Calculated properties

bare monoclinic HfO2(001), Mo atom (bonded to 2 O and 2 Cl, and to 2 O of the surface) of intact adsorbed MoO2Cl2, coverage 0.95 per nm² / r2SCAN+rVV10 (remark: the surface is metastable, as it has a lower form; partly dissociated, with a bond stretched by over 18%; at best metastable, as a reacted form is lower; a bond of the surface opens) / height above the topmost non-hydrogen atom of the adsorbate-free surface: 1.5 Å
HfO₂ (polar orthorhombic, Pca2_1) co-doped with La on 6.25% and Sc on 6.25% of cation sites, with charge-compensating vacancies on 3.12% of the O sublattice, stress-free, one quasi-random Hf28La2Sc2O62 cell, single domain, axis 1 the long one and 3 along the polarization as counted from fluorite / r2SCAN (remark: not checked against measurements) / stiffness tensor element c11: 336 GPa / stiffness tensor element c22: 358 GPa / stiffness tensor element c33: 367 GPa / stiffness tensor element c23: 117 GPa / stiffness tensor element c13: 99 GPa / stiffness tensor element c12: 127 GPa
(001)-(2×1) surface of Si₀.₅Ge₀.₅ strained to silicon (−2.0%), hydrogen-terminated away from the reaction site, reaction SiHCl3(g) → SiHCl2* + Cl* (dissociative adsorption) at the two atoms of one dimer (bare Ge and bare Ge), 2.36 nm² cell / transition-state theory on HSE06-D3(BJ)//r2SCAN+rVV10 (remark: r2SCAN+rVV10 missed its lab check on barriers; one random arrangement of the alloy) / log10(k/s⁻¹) from the adsorbed state at 800 °C: 9.3 / log10(k/s⁻¹) from the adsorbed state at 1000 °C: 9.7
4H-carborundum, N at an interstitial site (Nᵢ), 4H polytype, neutral, 1 unpaired electron, averaged over directions / PBEsol (partly with r2SCAN force constants) + T-matrix and Boltzmann transport (remark: the same calculation in r2SCAN missed its lab check; leaves out scattering by the defect's spin or reorientation; from a small supercell, whose images affect the defect strongly) / defect concentration for a 10% reduction in lattice thermal conductivity at 300 K: 4e+18 cm⁻³ / defect concentration for a 50% reduction in lattice thermal conductivity at 300 K: 7.7e+19 cm⁻³
alpha-cristobalite SiO₂ (101) surface carrying 4.9 × 10¹⁴ single silanols/cm², band of the umbrella of CH3 bonded to C (6 modes per cell) at the reacting site after the step O-H* + Mo(NtBu)2(NMe2)2 → O-Mo(NtBu)2(NMe2)* + HNMe2, 1.6 nm² cell / r2SCAN+rVV10 (remark: such values missed their lab check in r2SCAN+rVV10; the product may have lower forms) / intensity-weighted average harmonic wavenumber: 1372 cm⁻¹ / harmonic frequency with H replaced by D: 1040 cm⁻¹
monoclinic indium gallium zinc oxide (InGaZnO₄) (#10), complex formed by Hf replacing In and a Zn-on-Ga antisite defect (Hf_In–Zn_Ga), Ga and Zn ordered in rows, charge 0, on the In site with 6 O at 2.17 to 2.23 Å, atom: Zn with 5 O at 1.99 to 2.15 Å, part of the defect / r2SCAN / ground-state Bader charge of Zn: 1.34 e / shift in the QTAIM atomic charge of Zn from its value in the defect-free crystal: 0.01 e
wurtzite GaN containing 16.7 at.% boron relative to total cations, (0001) film at +2% biaxial strain, one quasi-random Ga40B8N48 cell, single domain / r2SCAN+rVV10 (remark: not checked against measurements) / stiffness tensor element c11: 347 GPa / stiffness tensor element c12: 108 GPa / stiffness tensor element c13: 97 GPa / stiffness tensor element c33: 408 GPa / stiffness tensor element c44: 111 GPa
polar o-HfO₂ with 18.8% of the cations replaced by Lu and 4.69% of the O sites left vacant as compensation, stress-free, one quasi-random Hf26Lu6O61 cell / r2SCAN (remark: not checked against measurements; the polar phase is strongly distorted; a more distorted form of the stress-free polar phase is lower) / mean electronic dielectric constant: 4.52
one Nb atom on free-standing graphene with a 21.8° tilt boundary of pentagons and heptagons, at the transition state for passing through / r2SCAN+rVV10 / normal distance to the central plane of the 2D layer: 0.35 Å / Nb Bader charge: 1.80 e / m_Hirshfeld(Nb): 0.74 μB / total magnetisation: 1 μB / minimum Nb–C separation: 1.99 Å / structural deformation energy of the sheet: 11.83 eV
gas-phase insertion TS for SiH₂Cl₂ + SiH₂ → SiH₂ClSiH₂Cl, singlet path / ωB97X-D3(BJ) / absolute frequency of the imaginary mode: 146 cm⁻¹ / q_Hirshfeld (first reactant fragment): 0.02 e
a free-standing (11-20) film of 10 cation layers cut from wurtzite (P63mc) GaN, with 4 H2O taken up on each face per 29 Å² cell / r2SCAN+rVV10 (remark: the same calculation in HSE06 missed its lab check; some molecules are loosely bound and turn easily; sensitive to the arrangement of H; the k-mesh can miss a band edge) / mean bulk-based ionization potential (IP) of the top and bottom surfaces: 5.46 eV
amorphous Si₃N₄ film surface with NH₂ and NH site densities of 4.3 and 4.3 nm⁻², respectively, reaction N-H* + RuCp2 → N-Ru(C5H5)* + CpH (RuCp2 = bis(cyclopentadienyl)ruthenium) at a full inhibitor layer of acetic acid (bound by AcOH + NH2* → C2H3O2* + NH3; 4.3 per nm²), less one molecule per cell,, 1.16 nm² cell / r2SCAN+rVV10 (remark: one patch of a glass that a learned potential made; the slab has a lower form) / q_Bader of the reacting N atom at the transition state: -1.66 e / q_Bader of the reacting H atom at the transition state: 0.33 e / q_Bader of the reacting Ru atom at the transition state: 0.81 e / q_Bader of the reacting C atom at the transition state: -0.18 e
hexagonal LaCu₂ (#191) / r2SCAN (remark: not checked against measurements) / S_F,open/S_F,total: 63 % / S_h,closed/S_FS (area ratio, closed hole pockets to total Fermi surface): 24 % / fraction of the total Fermi surface area in closed electron pockets: 12 %
amorphous multicomponent oxide with In, Ga and Zn cations in a mole ratio of 1:1:2, metal with the most spin at interstitial H (charge 0; with a neutral H atom or a hole on O) / LAK on r2SCAN geometries (remark: a learned potential made the glass; the isotropic part lacks core polarization; such forms are almost never the stable ones; some sites aren't minima in HSE06; most sites ionize in HSE06) / isotropic ⁶⁷Zn hyperfine coupling (mean over 10 sites where that is Zn): -38.0 MHz / isotropic ⁶⁷Zn hyperfine coupling (lowest of 10 sites where that is Zn): -62.0 MHz / isotropic ⁶⁷Zn hyperfine coupling (highest of 10 sites where that is Zn): -4.0 MHz / scatter (1σ) of the isotropic ⁶⁷Zn hyperfine coupling (over 10 sites where that is Zn): 19 MHz / isotropic ⁶⁷Zn hyperfine coupling (mean over the 3 sites where it's bonded to 3 O and 1 H): -32.0 MHz / isotropic ⁶⁷Zn hyperfine coupling (mean over the 5 sites where it's bonded to 4 O and 1 H): -48.0 MHz
one Cu atom on a substrate-free GaS single layer with an isolated S vacancy in the uppermost S plane / RPBE on r2SCAN+rVV10 geometries (remark: the same calculation in r2SCAN+rVV10 missed its lab check) / binding energy at the global-minimum site with respect to the free atom, positive if bound: 1.75 eV / transition-state energy for penetration relative to the free atom: -0.18 eV / lowest-energy-site energy with respect to an adatom on the pristine monolayer: -1.41 eV / transition-state energy for passing through the sheet, relative to an adatom on the pristine sheet: 0.17 eV
Sr dopant on the Zr site at the 180° (010) domain wall in orthorhombic Pca2_1 ZrO₂, with the tetragonal pattern reversed and the polar layers in register, which is locally Pbca, charge -2, defect at (0, 0, 0) of the non-polar parent's cell, one defect per 54 Å² of wall / HSE06 on r2SCAN+rVV10 geometries (remark: not checked against measurements; uncorrected for its images' field, which can attract the wall) / defect–domain-wall binding energy (positive = attractive): 0.117 eV / magnitude of the defect energy difference between the two domains: 0.001 eV
wurtzite aluminium nitride (#186), Ag at an interstitial site (Agᵢ) / HSE06 (remark: a lower state may be missing; a further charge may be stable; this method missed its lab check) / most positive thermodynamically stable charge state: 2 e / lowest stable charge state q: -1 e
O-loss channel forming SOF⁻ in DEA to gaseous SO₂F / PBE0-D3(BJ)//ωB97X-D3(BJ) (remark: not checked against measurements) / minimum energy thermochemically required for the reaction at 0 K: 2.46 eV
gas-phase reaction Zr(NEtMe)4 → Zr(NHMe)(NEtMe)3 + C2H4 / transition-state theory on r2SCAN-D4//PBE0-D3(BJ) (remark: not checked against measurements) / log10 of the first-order rate coefficient at the high-pressure limit, in s⁻¹, at 200 °C: -15.4 / log10 of the first-order rate coefficient at the high-pressure limit, in s⁻¹, at 300 °C: -10.4 / log10 of the first-order rate coefficient at the high-pressure limit, in s⁻¹, at 400 °C: -6.9
gas-phase reaction Al(Me-amd)(C2H5)2 → AlH(Me-amd)(C2H5) + C2H4, Me-amd: N,N'-dimethylacetamidinate / transition-state theory on ωB97M-V//PBE0-D3(BJ) with Lindemann falloff (remark: this method missed its lab check on main-group rates) / log10 of the first-order rate constant in s⁻¹ at 300 °C under 100 Pa of N₂: -5.9
hexagonal YRh₂Si (#194), r2SCAN structure / r2SCAN + spin-orbit coupling / average Fermi velocity: 4.98 ×10⁵ m/s
two-atom system of uncharged Mn and Sb in free space, lowest electronic state found, spin-unrestricted / scalar-relativistic CCSD(T) (remark: unlike r2SCAN's) / net unpaired electron count at an internuclear distance of 1.2 Å: 0.00 / net unpaired electron count at an internuclear distance of 1.6 Å: 2
a-InZnO (In:Zn = 2:1), H atom (neighbours In at 1.85 Å (which has 4 O), In at 1.88 Å (4 O); nearest O at 2.57 and 2.59 Å) at an O vacancy holding two H (charge +1; as two H on metals; the missing O was bonded to 3 In and 1 Zn; nearest metals In at 2.2 Å, In at 2.2 Å, In at 2.5 Å, Zn at 2.6 Å and In at 3.3 Å) / r2SCAN (remark: a learned potential made the glass; the structure isn't a minimum in HSE06; this form is never the stable one in HSE06) / isotropic part of the ¹H hyperfine tensor: 56.1 MHz / A_min(¹H) (hyperfine principal value of smallest magnitude): 53.4 MHz / ¹H A-tensor principal value (middle by absolute value): 54.4 MHz / largest-magnitude principal value of the ¹H hyperfine tensor: 60.4 MHz
H_i defect in amorphous In-Ga-Zn oxide, cation ratio In:Ga:Zn = 1:3:2, 168-atom sample no. 8 / HSE06 (remark: a learned potential made the glass; not checked against measurements; the RPA puts such levels lower in energy) / energy below the CB edge at which the formation energies of the most stable +1 site and the most stable -1 site cross (hydride only for charge -1): -0.55 eV / thermodynamic (+1/-1) level measured downwards from the conduction band minimum, with the site optimized separately for each charge state: -0.02 eV
P-covered Cu(111) surface (atomic P adlayer), 0.9 nm² cell / rev-vdW-DF2 / Φ at 8.9 adsorbates per nm²: 5.13 eV / average QTAIM (Bader) charge per adsorbate at 8.9 nm⁻²: -0.14 e / Φ at 11.1 adsorbates per nm²: 5.03 eV / average QTAIM (Bader) charge per adsorbate at 11.1 nm⁻²: -0.12 e / Φ at 13.3 adsorbates per nm²: 4.97 eV / average QTAIM (Bader) charge per adsorbate at 13.3 nm⁻²: -0.10 e
rhombohedral Zr₃Al₄C₆ (#166), r2SCAN structure / r2SCAN + Boltzmann transport with a constant mean free path (remark: this method missed its lab check; may not be converged; so anisotropic that a polycrystal's value can lie far from the mean) / apparent carrier conc. n_Hall at 295 K (from magnitude of avg. R_H): 0.624 ×10²² cm⁻³ / Hall mobility at 295 K divided by the mean free path in nm: 2.65 cm2/V·s
SiH₂I(ads) → SiHI(ads) + H(ads) on Si-terminated RhSi(011) (MnP type, axes b < a < c) / RPBE//rev-vdW-DF2 (remark: not checked against measurements) / surface reaction energy ΔE, each adsorbate in its own cell: -0.09 eV
epsilon-NiIn (P6/mmm) / LAK (remark: not checked against measurements) / ballistic-limit conductance per cross-sectional area, current crossing the (0001) plane: 0.904 ×10¹⁵ S/m² / ballistic-limit conductance per cross-sectional area, current crossing the (101̄0) plane: 0.300 ×10¹⁵ S/m² / ballistic-limit conductance per cross-sectional area, current crossing the (112̄0) plane: 0.300 ×10¹⁵ S/m² / ballistic-limit conductance per cross-sectional area, current crossing the (101̄1) plane: 0.696 ×10¹⁵ S/m² / average Sharvin conductance per unit area over all plane orientations: 0.547 ×10¹⁵ S/m²
one Cd atom on free-standing nanoporous graphene with a pore made by removing one carbon hexagon, its 6 rim atoms replaced by O, where it lands / r2SCAN+rVV10 / Cd Bader charge: 0.06 e / m_Hirshfeld(Cd): 0.00 μB / total magnetisation: 0 μB / minimum Cd–O separation: 3.54 Å
formation of SiH(OH)(OSiH₃)₂ and SiH₄ from H₂O and SiH(SiH₃)(OSiH₃)₂ in aqueous solution, undissociated molecules at 1 mol/L in pure water, no explicit solvent / ωB97M-V/C-PCM//B3LYP-D4 (remark: checked against only a few measurements) / ΔG_rxn at 25 °C: -136.9 kJ mol⁻¹
ZrO₂ (polar orthorhombic, Pca2_1) co-doped with La on 6.25% and Ge on 3.12% of cation sites, with charge-compensating vacancies on 1.56% of the O sublattice, stress-free, one quasi-random Zr29La2GeO63 cell, lowest unconstrained path found for polarization reversal in 32 formula units / r2SCAN+rVV10 (remark: not checked against measurements; its saddle is one of uniform reversal) / polarization switching barrier: 20.3 meV per formula unit
P substituting for Si at the (110) twin boundary in MnP-type NiSi, 1.47 solute atoms per nm² / r2SCAN (remark: not checked against measurements) / lowest segregation energy relative to the same kind of site in bulk NiSi (negative if bound): -0.10 eV